Computed values

A surface Ti atom (bonded to 8 Si, and to 5 C of the adsorbate; 0.4 Å above the adsorbate-free surface's top heavy atom) beside intact adsorbed HfCp(NMe2)3 on bare, unpassivated (001) surface of the C54 polymorph of TiSi2 (coverage 0.64 per nm²) was studied in r²SCAN ΔSCF on r²SCAN+rVV10 geometries (remark: its lab check passed, but had no case like this; the thin slab distorts; the surface is metastable, as it has a lower form; partly dissociated, with a bond stretched by over 18%; at best metastable, as a reacted form is lower), where its Ti 2p3/2 core-level shift with respect to the substrate line equals 0.89 eV, its initial-state term of ΔEB(Ti 2p3/2) relative to the substrate line equals 1.28 eV and its core-hole screening contribution to the Ti 2p3/2 BE shift relative to the substrate signal equals -0.39 eV.
A surface Ti atom (bonded to 5 N, and to Cl of the adsorbate; 0.1 Å below the adsorbate-free surface's top heavy atom; one of 2 alike) beside the adsorbed product of the step TiCl3* → TiCl2* + Cl* (earlier: TiCl4 dissociates at its bond to Cl) on bare, unpassivated (100) TiN (coverage 0.86 per nm²) was studied in RPBE ΔSCF on r²SCAN+rVV10 geometries (remark: its lab check passed, but had no case like this; the product may have lower forms), where its Ti 2p3/2 core-level shift with respect to the substrate line equals 0.09 eV.
A surface Ti atom (bonded to 6 O; 1.5 Å below the adsorbate-free surface's top heavy atom) beside intact adsorbed EtCOOH on hydroxylated (001) face of anatase-phase TiO2 bearing 4.7 terminal OH groups per square nanometer (coverage 0.78 per nm²) was studied in r²SCAN ΔSCF on r²SCAN+rVV10 geometries (remark: the real surface's full reconstruction is left out; less sure for a transition metal in a compound), where its Ti 2p3/2 core-level shift with respect to the substrate line equals -0.41 eV, its initial-state term of ΔEB(Ti 2p3/2) relative to the substrate line equals -0.76 eV and its core-hole screening contribution to the Ti 2p3/2 BE shift relative to the substrate signal equals 0.35 eV.